Simulation summary

An In atom (bonded to 6 O at 2.05 to 2.46 Å) in amorphous In-Ga-Zn oxide (In:Ga:Zn = 3:1:1) (defect-free, quenched sample 5) was studied in HSE06 on r2SCAN geometries (remark: such values missed their lab check, which had only other elements; a learned potential made the glass), where its C_Q (e²qQ/h) of ¹¹⁵In equals -363 MHz.

Within r2SCAN+rVV10 with HSE06 band edges, Rh on Mo's site in 2H-MoSe2 (space group P63/mmc) is found to have a zero-phonon transition energy for electron capture by the q = +1 defect of 0.88 eV, a Franck-Condon shift d_FC for capture of an electron by a center of charge +1 of 0.07 eV and a PL FWHM (300 K, electron capture, initial charge +1) of 0.14 eV.

Within r2SCAN with half a core hole, an O atom (neighbours Zn at 2.07 Å (which has 4 O), In at 2.11 Å (4 O), In at 2.12 Å (4 O), Zn at 2.23 Å (4 O); 2.32 Å from the defect) at an O vacancy (charge +2; the missing O was bonded to 3 In and 1 Zn; nearest metals In at 2.3 Å, In at 2.4 Å, In at 2.7 Å, Zn at 2.8 Å and Zn at 3.2 Å) in amorphous In-Zn oxide (In:Zn = 1:5) (1 eV broadening, energy scale calibrated to ZnO's measured peak) (remark: not checked against measurements; a learned potential made the glass) is found to have an O K-edge XANES peak height (absolute cross section, peak 1 of 3) of 1.15 Mb, a σ_abs at O K-edge peak 2 of 3 of 1.08 Mb and an O K-edge absorption cross section at the 3rd of 3 peaks of 0.47 Mb.

A surface O atom (bonded to 2 Hf, and to Zn of the adsorbate; 1.0 Å below the adsorbate-free surface's top heavy atom) beside the adsorbed product of the step O-H* + ZnEt2 → O-ZnEt* + C2H6 on amorphous HfO2 with 6.7 OH groups/nm² (coverage 0.84 per nm²) was studied in PBEsol ΔSCF on r2SCAN+rVV10 geometries (remark: its lab check passed, but had no case like this; one small patch, and a learned potential made the glass; the product may have lower forms), where its BE(O 1s) relative to E_vac of the surface prior to adsorption (single-line experimental calibration) equals 534.67 eV and its O 1s core-level shift with respect to the substrate line equals 0.16 eV.

the reactant complex of the gas-phase oxidative addition Ru(C6H6) + SiHCl3 → RuH(SiCl3)(C6H6) (triplet) was studied in PW6B95-D3(BJ)//ωB97X-D3(BJ) (ωB97X-V for some structures) (remark: not checked against measurements), where its relative enthalpy at 298 K (vs. separated reactants) equals -16.5 kJ/mol.

A N_O-Ga_In pair in cubic In2O3 (charge +1, on the In site with 6 O at 2.13 to 2.23 Å, atom: O with 1 N at 1.56 Å and 2 In at 2.23 to 2.26 Å, 1.6 Å from the defect) was studied in HSE06 ΔSCF on r2SCAN geometries (remark: such values missed their lab check), where its O 1s core-level shift relative to the perfect crystal equals 1.39 eV.

Within LAK on r2SCAN geometries, crystalline InGaZnO4 (R3m) containing 7.7×10²⁰ cm⁻³ of substitutional Se on 1.56% of the O positions (crystal with Ga and Zn in separate layers, periodic array of neutral dopants, site beside 1 Ga and 3 Zn, at the undoped r2SCAN lattice, site symmetry 3m, no spin-orbit coupling) (remark: not checked against measurements; another form is close in energy, and other methods may prefer it; the valence band edge is ill-defined) is found to have a calculated centre of gravity of the impurity band in the band gap above the top of the valence band of 0.30 eV, a calculated bottom of the impurity band in the band gap, measured from the valence band maximum of 0.14 eV, a calculated E_top − E_VBM for the impurity band in the gap of 0.42 eV, a proportion of in-gap impurity band states occupied by electrons of 100 %, a weight of the in-gap impurity states on the Se site of 32 % and a weight of the in-gap impurity band on the neighbors of Se of 17 %.

Within harmonic transition-state theory on rev-vdW-DF2, the reaction AlH2(CH3)* → AlH(CH3)* + H* on Al-terminated D023-ZrAl3(110) (remark: this method missed its lab check on barriers) is found to have a decadic logarithm of the forward rate coefficient in s⁻¹ at 200 °C of 10.5, a decadic logarithm of the forward rate coefficient in s⁻¹ at 300 °C of 11.1, a decadic logarithm of the forward rate coefficient in s⁻¹ at 400 °C of 11.5, a log10(k_rev/s⁻¹) at 300 °C, per site at unit coverages of 11.8 and a log10 of the reaction probability per incident gas molecule at 300 °C of 0.0.

Within DFT-r2SCAN, a Ga atom (bonded to 4 O; 2.51 Å from the defect) at an O vacancy with one H 4.4 Å away (charge +1; as H on metal; the missing O was bonded to 1 In and 2 Ga; the metals nearest to the vacant site are Ga at 2.1 Å, Ga at 2.5 Å, In at 2.7 Å, In at 3.1 Å and Ga at 3.2 Å) in amorphous In-Ga oxide (In:Ga = 2:1) (remark: not checked against measurements; a learned potential made the glass; without the cell's charged background, about 0.2 eV higher per unit of positive charge; with the core hole its sign may differ) is found to have a Ga 1s XPS binding energy shift (initial-state approximation) referenced to the mean of all Ga sites in the defect-free film of 0.41 eV and an initial-state ΔBE(Ga 1s) vs. the same atom without the defect of 0.46 eV.

Within PBEsol + Landauer transport, Sn at the Σ5 (001) twist grain boundary in fcc Rh (substituting for Rh, 1.38 solute atoms per nm²) (remark: the same calculation in r2SCAN missed its lab check on pure metals' clean boundaries; may not be converged) is found to have a solute contribution to the specific grain boundary resistance of 0.070 fΩ m², a RA of 0.491 fΩ m², a mean electron reflectivity of 53.7 % and an areal Landauer conductance of 1.094 ×10¹⁵ S/m².

Within r2SCAN with half a core hole, an O atom (neighbours Ga at 1.82 Å (which has 4 O), Ga at 1.87 Å (5 O), Ga at 2.03 Å (5 O); 2.81 Å from the defect) at an O vacancy (charge 0; the missing O was bonded to 1 In and 2 Ga; nearest metals Ga at 1.8 Å, In at 1.8 Å, Ga at 2.6 Å, Ga at 3.3 Å and Ga at 3.3 Å) in amorphous In-Ga-Zn-O (In:Ga:Zn = 1:4:1) (remark: such values missed their lab check; a learned potential made the glass) is found to have an O K-edge NEXAFS onset shift referenced to the same atom without the defect of -0.13 eV and an O K-edge XAS centroid shift vs. the same atom in the defect-free structure of 0.00 eV.

Ca/Mo co-doped tetragonal ZrO2 (P42/nmc) with 6.25% Ca and 6.25% Mo on the cation sites (stress-free, one quasi-random Zr28Ca2Mo2O64 cell) was studied in r2SCAN+rVV10, where its mean net Bader charge of Ca equals 1.60 e, its mean net Bader charge of Zr equals 2.69 e, its mean net Bader charge of Mo equals 2.82 e and its mean net Bader charge of O equals -1.32 e.

Mo(C6H6)2* → Mo(C6H6)* + C6H6* on Mo(110) precovered with 4.6 O atoms/nm² (1.75 nm² cell) was studied in r2SCAN+rVV10//rev-vdW-DF2 (remark: the same calculation in rev-vdW-DF2 missed its lab check on clean surfaces' barriers; the path may rise further; only an estimate, as no saddle converged), where its activation energy from the adsorbed reactant equals 0.62 eV.

GeH4 adsorbed on fluorinated rutile TiO2(110), with 5.2 terminal F and 5.2 bridging F per nm² (coverage 0.87 per nm², intact) was studied in ωB97M-V//r2SCAN+rVV10 (remark: not checked against measurements; depends on the slab's thickness; the surface is metastable, as it has a lower form; at best metastable, as a reacted form is lower in r2SCAN+rVV10), where its adsorption energy, negative when adsorption is favourable equals -0.20 eV.

A Pt_Si center in 4H-SiC (space group P63mc) (4H polytype, charge 0, spin 1, on the hexagonal site of Si, about Cs symmetry, nucleus: C with 3 Si at 1.85 to 1.86 Å and 1 Pt at 2.09 Å, 2.09 Å from the atom with the most spin) was studied in DFT-HSE06 (remark: the ground state is unsure), where its carbon-13 contact hyperfine coupling equals 23.9 MHz, its ¹³C anisotropic hyperfine parameter b (A∥ = a + 2b) equals 10.6 MHz, its Voronoi atomic spin population ρ equals 0.260 electrons, its s-projected spin magnetization within the atom's PAW sphere equals 0.011 electrons and its l = 1 component of the spin population in the atom's PAW sphere equals 0.126 electrons.

the reactant complex of the gas-phase ligand exchange Ir(acac)(cod) + BCl3 → Ir(cod)Cl + BCl2OC(CH3)(CHC(CH3)(O)) (singlet; acac: acetylacetonate, cod: 1,5-cyclooctadiene) was studied in ωB97X-D3(BJ), where its r(Ir–O) of the scissile bond equals 2.14 angstrom, its Mayer bond order of the Ir–O bond broken in the reaction equals 0.61, its r(B–Cl) of the scissile bond equals 1.87 angstrom, its Mayer bond order of the B–Cl bond broken in the reaction equals 0.99, its Ir-Cl internuclear distance for the bond formed in going from reactants to products equals 2.65 angstrom and its Mayer bond order of the new Ir–Cl bond made by the reaction equals 0.27.

Within DFT-r2SCAN, substitutional Ru on Mo sites at the (114)[1-10] symmetric tilt grain boundary of C11b-MoSi2 (substituting on the most open Mo site, one solute atom per 0.81 nm²) (remark: not checked against measurements) is found to have an energy change on moving the solute from a substitutional site in bulk MoSi2 to the segregation site of -1.07 eV.

An O atom (bonded to 2 In and 1 Ga; 3.85 Å from the defect) at two interstitial H from a split H2 (charge 0; as one H on metal and a hydroxyl; the metals nearest to either H are Zn at 1.9 Å, In at 1.9 Å, Ga at 2.4 Å, In at 2.5 Å and Zn at 3.2 Å) in a-InGaZnO4 (low density, 4.75 g/cc) was studied in LAK on r2SCAN geometries (remark: such values missed their lab check; a learned potential made the glass), where its ¹⁷O QCC (C_Q) equals 4.20 MHz.

The reaction Si-O + HBr → Si-Br + H-O of one molecule with one Si-O bond in amorphous SiOₓ with x = 1.75 (modelled as Si40O70) (at one 1.65 Å bond picked for a low transition state, with the attacked Si bonded to 3 O and 1 Si, and the leaving O to 2 Si at an angle of 135° to the bond) was studied in r2SCAN on r2SCAN+rVV10 geometries (remark: the same calculation in r2SCAN+rVV10 missed its lab check on reaction energies; the glass is a bond-switching model), where its Δ_rE relative to the infinitely separated molecule and glass, negative if exoergic equals 0.14 eV.

Within LAK on r2SCAN geometries, an H atom (neighbours Zn at 1.68 Å (which has 3 O), Zn at 1.70 Å (3 O); nearest O at 2.52 and 2.62 Å) at an O vacancy with one H 3.4 Å away (charge 0; as H on metal; the missing O was bonded to 1 Ga and 3 Zn; the metals nearest to the vacant site are Ga at 1.6 Å, Zn at 1.9 Å, Zn at 2.4 Å, Zn at 2.5 Å and Zn at 3.3 Å) in non-crystalline Ga-Zn oxide of metal composition Ga:Zn = 1:5 (remark: not checked against measurements; a learned potential made the glass; the structure isn't a minimum in HSE06; this form is never the stable one in HSE06) is found to have an isotropic part of the ¹H hyperfine tensor of 3.6 MHz, a smallest-magnitude principal value of the ¹H hyperfine tensor of 2.5 MHz, an intermediate-magnitude principal value of the ¹H hyperfine tensor of 2.8 MHz and a ¹H hyperfine coupling tensor principal component (largest in magnitude) of 5.5 MHz.

Within DFT-HSE06, V_O–F complex near the a-ZrO2/a-Al2O3 interface (0.9 Å into the amorphous Al2O3 from interface 1) (remark: one site in one model; includes a wider rearrangement of the stack; not checked against measurements) is found to have an energy gain on capture of a free F atom (positive if bound) without change of the charge state +1 of 7.00 eV, an energy gain on capture of a free F atom (positive if bound) without change of the charge state 0 of 5.96 eV and an E_b(F) at E_F = E_C of a-ZrO2 (vs. free F atom, E_b > 0 means bound) of 5.96 eV.

Within DFT-HSE06, a Co_i center in cubic Sc2O3 (with the pure elements as reservoirs) (remark: a lower state may be missing; a hybrid suits this metal reservoir poorly; not checked against measurements) is found to have an energy of defect formation with the Fermi level at the gap centre of 1.60 eV, an energetically most favorable charge state, Fermi level halfway between VBM and CBM of 1 e, a charge-state +3 formation energy (E_F at the VB maximum) of -5.17 eV, a charge-state +2 formation energy (E_F at the VB maximum) of -4.00 eV, a charge-state +1 formation energy (E_F at the VB maximum) of -1.26 eV and a charge-state -1 formation energy (E_F at the VB maximum) of 9.69 eV.

An O atom (bonded to 1 In and 2 Ga; 2.63 Å from the defect) at interstitial H (charge -1; as H on metal; nearest metals Ga at 1.5 Å, In at 2.7 Å, Ga at 2.8 Å, Ga at 3.5 Å and Ga at 3.6 Å) in non-crystalline In-Ga oxide of metal composition In:Ga = 1:2 was studied in LAK on r2SCAN geometries (remark: such values missed their lab check; a learned potential made the glass; usually not the lowest form at this charge; includes a lasting rearrangement of the glass), where its ¹⁷O QCC (C_Q) equals 4.45 MHz.

The reaction P-O + HBr → P-Br + H-O of one molecule with one P-O bond in phosphosilicate glass with one P to eight Si (modelled as Si32P4O74) (at one 1.56 Å bond picked as typical, with the attacked P bonded to 4 O, and the leaving O to 1 P and 1 Si at an angle of 127° to the bond) was studied in r2SCAN on r2SCAN+rVV10 geometries (remark: not checked against measurements; the glass is a bond-switching model), where its initial-state energy (molecule next to the bond) referenced to the free gas and the bare glass equals 0.10 eV.

Within ωB97X-D3(BJ), the transition state of the gas-phase protolysis SiH(N(CH3)2)3 + HCl → SiHCl(N(CH3)2)2 + HN(CH3)2 (singlet path) is found to have a modulus of the imaginary frequency ω‡ of 97 cm-1 and a Σq_Hirshfeld (atoms of reactant 1) of 0.17 e.

the reaction Ru(chd)(CO)3* → Ru(CO)3* + chd* on Al-terminated RuAl(100) precovered with 6.2 CH3 per nm² (1.61 nm² cell, chd: 1,3-cyclohexadiene) was studied in harmonic transition-state theory on rev-vdW-DF2 (remark: this method missed its lab check on clean surfaces' barriers; DFT didn't follow the whole path; may be too fast, as any rise to the separated fragments isn't counted), where its decadic logarithm of the forward rate coefficient in s⁻¹ at 200 °C equals 2.1, its decadic logarithm of the forward rate coefficient in s⁻¹ at 300 °C equals 4.0, its decadic logarithm of the forward rate coefficient in s⁻¹ at 400 °C equals 5.3 and its log10(reaction probability per collision from the gas) at 300 °C, site blocking by the layer ignored equals -9.1.

Within DFT-HSE06, N-on-O substitutional defect near the amorphous HfO2/amorphous In3GaZn2O8 heterointerface (0.5 Å into the amorphous HfO2 from interface 1, at a site bonded to 2 Hf + 1 In + 1 Zn) (remark: one site in one model) is found to have a total spin magnetization in charge state 0 of 1 Bohr magnetons, a shortest interatomic distance from the N atom to a bonded neighbour, Zn, charge state 0 of 2.043 angstrom, a net atomic charge on the N atom from IAO population analysis, charge state 0 of -0.85 e and a largest atomic Hirshfeld spin population, on N, charge state 0 of 0.63 Bohr magnetons.

Within r2SCAN-D4//ωB97X-D3(BJ), the gas-phase abstraction Rh(EtCp)(chd) + CH3 → Rh(cyclo[CH2CHCHCHCHCH])(EtCp) + CH4 (chd: 1,3-cyclohexadiene) (remark: the same calculation in ωB97M-V missed its lab check on transition metals' reaction enthalpies) is found to have a H(products) − H(reactants) at 298 K of -87.8 kJ/mol.

Within CCSD(T)//ωB97X-D3(BJ), the gas-phase dissociative electron attachment e⁻ + GaH(NMe2)2 → Ga(NMe2)2⁻ + H (remark: not checked against measurements) is found to have an E_th (thermochemical, 0 K) of 1.87 eV.

a parallel bilayer of GaSe-type AlSe on SnS2 midway between AbC AbbA and AbC BccB stacking (sites lettered from the bottom, anions in capitals, strained to a common lattice) was studied in optB86b-vdW (remark: not checked against measurements), where its electrostatic potential offset between vacuum plateaus (top minus bottom) equals 122.4 mV.

Within DFT-PBEsol, the band of the bend of BH bonded to B and Si (the higher in wavenumber of 2 such; one mode per cell) at the reacting site after the step Si-H* + B2H6 → Si-B2H5* + H2 on Si(100)-(2×1):H with one H bonded to each Si of every dimer (1.2 nm² cell) (remark: not checked against measurements; the product may have lower forms) is found to have an integrated IR absorption intensity per cell, polarised along the surface normal of 8.1 km/mol.

An O atom (bonded to 1 Ga at 1.85 Å, 1 Zn at 1.96 Å and 1 In at 2.15 Å; 2.6 Å from the defect's centre; 5.2 Å into the amorphous InGaZnO4 from the interface) at an O vacancy (charge 0; 6.3 Å into the amorphous InGaZnO4 from the interface) in a stack of a-HfO2 on a-InGaZnO4 was studied in PBEsol ΔSCF on HSE06 geometries (remark: atoms' shifts narrowly missed their lab check; one small model of the interface; includes a wider rearrangement of the stack), where its O 1s binding energy shift relative to the average inside the defect-free amorphous InGaZnO4 equals -0.27 eV, its O 1s core-level shift in the initial-state approximation, relative to the average for atoms inside the amorphous InGaZnO4 in the absence of the defect equals -0.17 eV and its screening contribution to the O 1s binding-energy shift with respect to the average inside the a-InGaZnO4 without the defect equals -0.10 eV.